{"compound": "biaxially strained (+3.0%) clean Si(001)-(2×1)", "system": "reaction SiH2Cl2(g) → SiHCl2* + H* (dissociative adsorption) at the two atoms of one dimer (bare Si and bare Si), lateral cell area of 2.51 nm²", "method": "transition-state theory on r²SCAN+rVV10", "remark": "this method missed its lab check on barriers", "log10(rate/s⁻¹) per free site from the gas at 1 Torr, 400 °C": 2.9, "log10(rate/s⁻¹) per free site from the gas at 1 Torr, 600 °C": 2.5, "log10(rate/s⁻¹) per free site from the gas at 1 Torr, 800 °C": 2.4, "log10(rate/s⁻¹) per free site from the gas at 1 Torr, 1000 °C": 2.3, "log10 k (s⁻¹) for barrier crossing from the adsorbed state, 400 °C": 10.6, "log10 k (s⁻¹) for barrier crossing from the adsorbed state, 600 °C": 10.8}